Relaxed structures from a DFT study of the aqueous cleavage of the Si-H bond of Si(SiH3)F2-H (a cluster model of silicon) by water (helped by H3PO4); 3 further explicit waters

They can include metastable forms and fragments. Learned potentials proposed many of the starting structures.

The reactants' complex (2 F, 15 H, 8 O, 1 P and 2 Si atoms, singlet), relaxed in B3LYP-D4 in a continuum of water:
28
pbc="F F F"
F 2.319 0.175 0.927
Si 2.282 -0.733 -0.432
F 3.894 -0.936 -0.667
Si 1.405 -2.875 -0.094
H 1.896 0.117 -1.566
O 1.343 -0.691 3.455
O -0.971 -0.67 2.308
P -1.068 0.101 0.957
O -0.248 -0.451 -0.17
O -0.665 1.584 1.289
O -2.607 0.029 0.681
O -0.758 0.968 -2.456
O 0.156 2.935 -0.767
O -3.358 0.847 -1.646
H 0.454 -3.193 -1.187
H 2.506 -3.876 -0.124
H 0.728 -2.957 1.22
H 1.936 -0.396 2.74
H 1.631 -1.594 3.665
H -0.058 -0.694 2.763
H -2.921 0.367 -0.233
H -0.343 2.14 0.495
H -2.487 0.958 -2.102
H -0.372 0.65 -3.286
H -0.131 2.364 -1.519
H -0.321 3.772 -0.88
H -0.494 0.323 -1.756
H -3.749 1.735 -1.613

The products' complex (2 F, 15 H, 8 O, 1 P and 2 Si atoms, singlet), relaxed in B3LYP-D4 in a continuum of water:
28
pbc="F F F"
F -0.733 -1.414 -2.103
Si -1.628 -0.095 -1.844
F -3.029 -0.484 -2.548
Si -0.712 1.798 -2.867
H 2.064 -0.304 -2.951
O -1.296 -1.998 1.535
O 2.027 2.533 0.776
P 1.074 1.291 1.013
O 1.567 0.793 2.403
O -0.376 1.65 0.971
O 1.471 0.253 -0.086
O -0.028 -0.773 3.617
O -1.943 0.03 -0.26
O 1.181 -2.217 0.43
H -0.459 1.498 -4.297
H -1.71 2.89 -2.75
H 0.545 2.187 -2.189
H 0.289 -2.28 0.855
H -1.69 -1.357 0.902
H 1.87 3.017 -0.054
H 0.911 0.172 2.91
H 1.977 -0.394 -3.702
H -0.57 -1.226 2.923
H -0.662 -0.283 4.165
H -1.372 0.684 0.268
H -1.94 -2.715 1.638
H 1.359 -0.751 0.137
H 1.812 -2.503 1.109

An intermediate (2 F, 15 H, 8 O, 1 P and 2 Si atoms, singlet), relaxed in B3LYP-D4 in a continuum of water:
28
pbc="F F F"
F 0.731 -2.089 1.738
Si 1.788 -1.478 0.43
F 2.783 -0.909 -0.911
Si 2.499 0.27 1.827
H 2.376 -2.827 0.31
O -1.718 -1.249 1.86
O 0.947 -0.151 -2.721
P -0.098 -0.164 -1.53
O 0.362 -1.229 -0.5
O -1.462 -0.414 -2.052
O 0.068 1.194 -0.747
O -2.958 -1.856 -0.276
O -0.168 3.404 -2.031
O -1.437 1.276 1.632
H 3.538 -0.238 2.769
H 1.38 0.794 2.653
H 3.098 1.407 1.077
H -0.787 -1.616 1.821
H -1.631 -0.22 1.8
H 1.861 -0.296 -2.385
H -0.913 1.366 0.805
H -2.467 -1.375 -0.989
H -2.281 1.719 1.451
H -0.948 3.41 -2.609
H 0.584 3.559 -2.627
H -0.031 2.057 -1.288
H -2.899 -2.796 -0.507
H -2.216 -1.55 0.999

An intermediate (2 F, 15 H, 8 O, 1 P and 2 Si atoms, singlet), relaxed in B3LYP-D4 in a continuum of water:
28
pbc="F F F"
F 2.64 -0.805 1.163
Si 1.062 -0.495 1.964
F -0.501 -0.248 2.726
Si 1.271 1.76 1.318
H 1.62 -1.019 3.232
O -2.559 1.215 1.822
O -1.953 1.047 -0.636
P -2.07 -0.358 -1.288
O -1.961 -1.454 -0.182
O -1.107 -0.521 -2.417
O -3.576 -0.444 -1.772
O 1.222 0.371 -2.631
O 0.327 -1.625 0.92
O 2.866 -1.116 -1.474
H 0.115 2.625 1.678
H 1.477 1.88 -0.152
H 2.479 2.353 1.961
H -2.246 1.127 0.355
H -3.394 0.763 2.021
H -1.855 0.664 2.237
H -1.044 -1.531 0.278
H 0.253 0.001 -2.508
H 1.254 1.25 -2.211
H 1.916 -0.246 -2.126
H -3.801 -1.23 -2.301
H 0.93 -2.05 0.29
H 2.864 -0.974 -0.497
H 3.773 -0.94 -1.771

An intermediate (2 F, 15 H, 8 O, 1 P and 2 Si atoms, singlet), relaxed in B3LYP-D4 in a continuum of water:
28
pbc="F F F"
F -2.946 -0.468 2.944
Si -2.072 -1.644 2.167
F -3.268 -2.802 2.588
Si -0.335 -2.754 3.301
H -1.057 -0.547 1.708
O -2.419 -1.917 0.508
O -0.77 1.289 -2.559
P -0.502 0.247 -1.47
O -1.554 -0.86 -1.547
O -0.596 0.989 -0.088
O 0.898 -0.4 -1.633
O 1.184 2.384 -3.625
O 2.789 1.328 -1.682
O 1.797 2.629 0.438
H 0.723 -3.102 2.308
H -0.678 -3.996 4.049
H 0.292 -1.805 4.267
H -1.919 -1.317 -0.647
H -3.058 -2.623 0.313
H 0.056 1.785 -3.031
H 1.709 0.236 -1.652
H -0.759 0.392 0.713
H 0.944 2.155 0.418
H 1.129 3.352 -3.574
H 3.718 1.052 -1.648
H 2.596 1.845 -0.851
H 1.924 2.123 -3.023
H 2.174 2.43 1.309

An intermediate (2 F, 15 H, 8 O, 1 P and 2 Si atoms, singlet), relaxed in B3LYP-D4 in a continuum of water:
28
pbc="F F F"
F -2.486 -1.256 2.279
Si -1.709 -0.594 0.931
F -3.142 -0.165 0.213
Si -0.717 -2.552 0.131
H -1.094 0.525 1.66
O -3.487 2.182 -1.294
O 0.973 1.119 -2.23
P -0.111 1.433 -1.146
O -0.849 0.187 -0.734
O -1.016 2.497 -1.815
O 0.573 2.144 0.068
O 2.284 0.544 1.183
O 1.077 -1.362 2.886
O 2.782 -0.552 -1.306
H -1.363 -2.93 -1.158
H 0.731 -2.356 -0.137
H -0.865 -3.704 1.062
H 1.251 1.572 0.569
H -3.494 1.374 -0.741
H 1.688 0.469 -1.936
H 3.663 -0.523 -1.714
H -2.026 2.413 -1.606
H 2.496 -1.479 -1.364
H 1.513 -0.723 2.282
H 3.062 0.963 1.585
H 1.503 -2.209 2.692
H 2.61 0.097 0.366
H -3.846 2.884 -0.727
